First-principles data

crystal, symmetry, case, functional, remark, result
ScAuIn(101̄0) surface, P6₃/mmc, 4.1 Å thick film, r2SCAN meta-GGA, -, mean nearest-neighbour (NN) spacing 2.699 Å; slab thickness d between the centres of the outermost atoms 2.795 Å; shortest interatomic distance 2.540 Å
1T-HfTe2, P-3m1, "sheet, 3 layers", r2SCAN+D3(BJ), -, mean nearest-neighbour (NN) spacing 2.879 Å; z_max − z_min of the atomic positions 17.03 Å; average layer spacing d_avg 6.773 Å
Ti₅WZn₂(100) surface, I4/mmm, 11.3 Å thick film, r2SCAN meta-GGA, -, mean nearest-neighbour (NN) spacing 2.678 Å; slab thickness d between the centres of the outermost atoms 9.202 Å; shortest interatomic distance 2.604 Å
CoNiAs(010) surface, Pnma, 7.0 Å thick film, r2SCAN meta-GGA, -, mean nearest-neighbour (NN) spacing 2.277 Å; slab thickness d between the centres of the outermost atoms 5.504 Å; shortest interatomic distance 2.231 Å
Pd₈GaGe₂(001) surface, Immm, 17.4 Å thick film, r2SCAN meta-GGA, -, mean nearest-neighbour (NN) spacing 2.543 Å; slab thickness d between the centres of the outermost atoms 15.73 Å; shortest interatomic distance 2.480 Å
Cs₂SrZn₂S₄(010) surface, C2/m, 4.1 Å thick film, HSE06 hybrid DFT, -, mean nearest-neighbour (NN) spacing 2.527 Å; slab thickness d between the centres of the outermost atoms 2.626 Å; shortest interatomic distance 2.166 Å
Pt₅NiGeSi₂(100) surface, I4̄m2, 3.9 Å thick film, r2SCAN meta-GGA, -, mean nearest-neighbour (NN) spacing 2.384 Å; slab thickness d between the centres of the outermost atoms 4.035 Å; shortest interatomic distance 2.328 Å
Hf₂ZrRhAu₂Al₃(010) surface, Amm2, 11.6 Å thick film, r2SCAN meta-GGA, -, mean nearest-neighbour (NN) spacing 2.603 Å; slab thickness d between the centres of the outermost atoms 10.13 Å; shortest interatomic distance 2.499 Å
V₂Rh₃(010) surface, Immm, 7.1 Å thick film, DFT (PBEsol), -, mean nearest-neighbour (NN) spacing 2.438 Å; slab thickness d between the centres of the outermost atoms 5.496 Å
HfNbCS(112̄0) surface, P6̄m2, 6.6 Å thick film, DFT (PBEsol), -, mean nearest-neighbour (NN) spacing 2.253 Å; slab thickness d between the centres of the outermost atoms 5.615 Å; shortest interatomic distance 2.120 Å
ZrTa₂Al₄(101) surface, I4/mmm, 4.2 Å thick film, r2SCAN meta-GGA, -, mean nearest-neighbour (NN) spacing 2.641 Å; slab thickness d between the centres of the outermost atoms 2.403 Å; shortest interatomic distance 2.523 Å
KAuCdS₂(010) surface, P2/c, 10.7 Å thick film, HSE06 hybrid DFT, -, mean nearest-neighbour (NN) spacing 2.553 Å; slab thickness d between the centres of the outermost atoms 9.677 Å; shortest interatomic distance 2.320 Å
Au₅Ag(101̄0) surface, P6̄2m, 4.3 Å thick film, r2SCAN meta-GGA, -, mean nearest-neighbour (NN) spacing 2.799 Å; slab thickness d between the centres of the outermost atoms 2.810 Å; shortest interatomic distance 2.787 Å
YScIn₂N₄(110) surface, P4mm, 11.7 Å thick film, HSE06 hybrid DFT, -, mean nearest-neighbour (NN) spacing 2.250 Å; slab thickness d between the centres of the outermost atoms 9.551 Å; shortest interatomic distance 2.162 Å
IrCo, -, "(010) film, about 8 Å thick ({0001} on the underlying hexagonal axes), with Ni for the outermost Co", DFT (PBEsol), -, mean nearest-neighbour (NN) spacing 2.534 Å; z_max − z_min of the atomic positions 6.231 Å; nearest-neighbour separation between a substitutional atom and the host film 2.540 Å
Cr₅Al(101) surface, P4/mmm, 5.5 Å thick film, r2SCAN meta-GGA, doubtful, mean nearest-neighbour (NN) spacing 2.560 Å; slab thickness d between the centres of the outermost atoms 4.865 Å; shortest interatomic distance 2.508 Å
In2Se, Cmcm, "(001) surface, 9.0 Å film", r2SCAN meta-GGA, -, mean nearest-neighbour (NN) spacing 2.849 Å; slab thickness d between the centres of the outermost atoms 6.459 Å; shortest interatomic distance 2.799 Å
ScPtGa, Pnma, "(010) surface, 4.3 Å film", r2SCAN meta-GGA, -, mean nearest-neighbour (NN) spacing 2.576 Å; slab thickness d between the centres of the outermost atoms 2.564 Å; shortest interatomic distance 2.547 Å
MoRh₅Ga₄(110) surface, P4/mmm, 8.1 Å thick film, r2SCAN meta-GGA, -, mean nearest-neighbour (NN) spacing 2.532 Å; slab thickness d between the centres of the outermost atoms 6.622 Å; shortest interatomic distance 2.451 Å
Ta₄NbMo₅(110) surface, P4/mmm, 4.5 Å thick film, r2SCAN meta-GGA, -, mean nearest-neighbour (NN) spacing 2.650 Å; slab thickness d between the centres of the outermost atoms 2.160 Å; shortest interatomic distance 2.642 Å
IrIn₂(101) surface, I4/mcm, 12.8 Å thick film, DFT (PBEsol), -, mean nearest-neighbour (NN) spacing 2.699 Å; slab thickness d between the centres of the outermost atoms 11.54 Å; shortest interatomic distance 2.654 Å
In₂Ga₃P₅(100) surface, I4̄m2, 5.9 Å thick film, HSE06 hybrid DFT, -, mean nearest-neighbour (NN) spacing 2.412 Å; slab thickness d between the centres of the outermost atoms 4.602 Å; shortest interatomic distance 2.353 Å
Sc₅IrNi₄(101) surface, P4/mmm, 9.2 Å thick film, r2SCAN meta-GGA, -, mean nearest-neighbour (NN) spacing 2.624 Å; slab thickness d between the centres of the outermost atoms 8.692 Å; shortest interatomic distance 2.526 Å
Ir₄Rh(101̄1) surface, R3̄m, 7.0 Å thick film, r2SCAN meta-GGA, -, mean nearest-neighbour (NN) spacing 2.605 Å; slab thickness d between the centres of the outermost atoms 6.154 Å; shortest interatomic distance 2.578 Å
chromium diphosphide (CrP₂), C2/m, "(100) surface, 3.5 Å thick film", r2SCAN meta-GGA, -, mean nearest-neighbour (NN) spacing 2.273 Å; slab thickness d between the centres of the outermost atoms 1.812 Å; shortest interatomic distance 2.264 Å
chromium selenide bromide (CrSeBr), Pmmn, "two-dimensional structure, 1 layer thick", rVV10, -, mean nearest-neighbour (NN) spacing 2.543 Å; z_max − z_min of the atomic positions 5.776 Å; unit-cell parameter a 3.652 Å; unit-cell parameter b 5.068 Å
RbKC₂(010) surface, Pnma, 11.4 Å thick film, HSE06 hybrid DFT, -, mean nearest-neighbour (NN) spacing 2.101 Å; slab thickness d between the centres of the outermost atoms 8.863 Å; shortest interatomic distance 1.256 Å
BaPdGe₂(112̄0) surface, R3̄m, 4.3 Å thick film, r2SCAN meta-GGA, -, mean nearest-neighbour (NN) spacing 2.738 Å; slab thickness d between the centres of the outermost atoms 2.339 Å; shortest interatomic distance 2.514 Å
La₅AgIn₄(110) surface, P4/mmm, 7.8 Å thick film, r2SCAN meta-GGA, -, mean nearest-neighbour (NN) spacing 3.337 Å; slab thickness d between the centres of the outermost atoms 5.475 Å; shortest interatomic distance 3.136 Å
MnCo(100) surface, Pmma, 11.6 Å thick film, DFT (PBEsol), -, mean nearest-neighbour (NN) spacing 2.346 Å; slab thickness d between the centres of the outermost atoms 9.624 Å; shortest interatomic distance 2.304 Å
Ta₃Ga₂N(001) surface, P4₁32, 5.2 Å thick film, r2SCAN meta-GGA, -, mean nearest-neighbour (NN) spacing 2.260 Å; slab thickness d between the centres of the outermost atoms 4.414 Å; shortest interatomic distance 1.971 Å
EuHg₃(0001) surface, P6₃/mmc, 7.6 Å thick film, DFT (PBEsol), not the ground state, mean nearest-neighbour (NN) spacing 3.179 Å; slab thickness d between the centres of the outermost atoms 5.283 Å; shortest interatomic distance 3.145 Å